Simulation summary

[HSE06] Be12Au (I4/mmm), Cd substituting for Au, 1 in 4: N(E) within ~0.4 eV of EF = 0.207 states/eV per atom
[optB88-vdW] NbWSe3Te (P3m1, trigonal), substitutional bromine on the tellurium site (site 2 of 2), sublattice concentration 1/6: N(E) within ~0.4 eV of EF = 0.466 states/eV per atom
[r2SCAN+SOC] Ta5W2CN6 (P3m1): N(E) within ~0.4 eV of EF = 0.287 states/eV per atom
[r2SCAN] α-MoB2 (P6/mmm), Gd substituting for Mo, 1 in 8: N(E) within ~0.4 eV of EF = 0.428 states/eV per atom, spin polarization ratio near the Fermi energy = -1.38 %, M_tot per cell = 6.227 μB, largest single-site spin moment (m_max) = 6.876 μB
[r2SCAN] Hf2CoNi2Si4 (P3m1, trigonal), neutral silicon interstitial, 36-atom supercell: N(E) within ~0.4 eV of EF = 0.411 states/eV per atom
[HSE06] PdAgTl2Cl6 (Fm-3m, cubic), substitutional tin on the thallium site, sublattice concentration 1/8: N(E) within ~0.4 eV of EF = 0.236 states/eV per atom
[PBEsol] GdIrIn (P31m, trigonal), substitutional platinum on the iridium site (next to 6 Gd and 3 In), sublattice concentration 1/9: N(E) within ~0.4 eV of EF = 0.719 states/eV per atom, spin polarization ratio near the Fermi energy = -4.65 %, M_tot per cell = 63.48 μB, largest single-site spin moment (m_max) = 6.987 μB
[r2SCAN] ZrTiAg (P4/nmm): N(E) within ~0.4 eV of EF = 0.837 states/eV per atom, G_Hill = 42.65 GPa, Hill-averaged Young's modulus = 113.7 GPa, elastic stiffness coefficient c11 = 142.8 GPa, elastic stiffness coefficient c12 = 107.5 GPa, elastic stiffness coefficient c13 = 84.73 GPa
[rev-vdW-DF2] SrAg8Ga4 (C2/m, monoclinic): N(E) within ~0.4 eV of EF = 0.310 states/eV per atom
[PBEsol] Zr2TiMo3N6 (P312), neutral Zr vacancy (site 1 of 2), 36-atom cell: N(E) within ~0.4 eV of EF = 0.369 states/eV per atom
[r2SCAN+SOC] Ti6PtSn (Pm-3, cubic), neutral platinum monovacancy, 32-atom supercell: N(E) within ~0.4 eV of EF = 1.136 states/eV per atom
[HSE06] CeNi2Al3 (P6/mmm), neutral Ce-on-Ni antisite, 36-atom cell: N(E) within ~0.4 eV of EF = 0.560 states/eV per atom
[HSE06] NiAs-type AlAs, substitutional bismuth on the aluminum site, Bi doping level: 12.5%: N(E) within ~0.4 eV of EF = 0.152 states/eV per atom
[vdW-DF2] BaPtP2 (P2/m): N(E) within ~0.4 eV of EF = 0.123 states/eV per atom
[LDA] Cr2AlB2 MAB phase, substitutional vanadium on the chromium site, V doping level: 25%: N(E) within ~0.4 eV of EF = 0.680 states/eV per atom
[LAK] LaAuGa6 (P4/mmm, tetragonal): N(E) within ~0.4 eV of EF = 0.250 states/eV per atom
[r2SCAN] Hf3CuZn8 (Cm), neutral Zn vacancy (site 2 of 4), 36-atom cell: N(E) within ~0.4 eV of EF = 0.610 states/eV per atom
[HSE12s] Ba2InGa3Ge4 (P-4m2, tetragonal), substitutional zinc on the indium site, sublattice concentration 1/4: N(E) within ~0.4 eV of EF = 0.272 states/eV per atom
[PBEsol] RuPt2 (I4/mmm), neutral Ru vacancy, 27-atom cell: N(E) within ~0.4 eV of EF = 1.223 states/eV per atom
[TASK] Mg6AgGa (Fmmm): N(E) within ~0.4 eV of EF = 0.304 states/eV per atom
[PBEsol] rock-salt ScN (Fm-3m), neutral Sc vacancy, 32-atom cell: N(E) within ~0.4 eV of EF = 0.260 states/eV per atom
[LDA] Ir4Pt4Cu3Ni3 (P1, triclinic): N(E) within ~0.4 eV of EF = 1.289 states/eV per atom
[rev-vdW-DF2] BaSbAs2 (C2/m, monoclinic), substitutional bismuth on the antimony site, sublattice concentration 1/8: N(E) within ~0.4 eV of EF = 0.161 states/eV per atom
[vdW-DF2] La3Pd2Sn4 (C2/m, monoclinic), substitutional lutetium on the lanthanum site (8-fold site), sublattice concentration 1/12: N(E) within ~0.4 eV of EF = 0.588 states/eV per atom
[LDA] Ir2Si (Pnma, orthorhombic): N(E) within ~0.4 eV of EF = 0.499 states/eV per atom
[AM05] ScRhGaAl4 (P4/mmm, tetragonal), neutral gallium interstitial, 28-atom supercell (remark: doubtful: a label or description may not fit the structure that was computed): N(E) within ~0.4 eV of EF = 0.373 states/eV per atom
[HSE06] Sc2TiRh5B2 (P4/mbm, tetragonal), substitutional phosphorus on the boron site, sublattice concentration 1/8: N(E) within ~0.4 eV of EF = 0.202 states/eV per atom
[r2SCAN+rVV10] Ti2MoNi9 (P4/mmm, tetragonal), substitutional silver on the nickel site (site 3 of 4), sublattice concentration 1/36: N(E) within ~0.4 eV of EF = 0.807 states/eV per atom, spin polarization ratio near the Fermi energy = 38.18 %, M_tot per cell = 9.445 μB, largest single-site spin moment (m_max) = 0.994 μB
[HSE06] Y5NiPb3 (P63/mcm, hexagonal), neutral nickel monovacancy, 36-atom supercell: N(E) within ~0.4 eV of EF = 0.519 states/eV per atom
[MGGAC] Hf4SSe4Te3 (P1, triclinic), neutral selenium monovacancy (site 2 of 4), 24-atom supercell: N(E) within ~0.4 eV of EF = 0.272 states/eV per atom
[HISS] Pt3In2 (P63/mmc, hexagonal), substitutional mercury on the indium site (site 2 of 3), sublattice concentration 1/16: N(E) within ~0.4 eV of EF = 0.188 states/eV per atom
[PBEsol] Pt4AgTe8 (I-4m2, tetragonal): N(E) within ~0.4 eV of EF = 0.419 states/eV per atom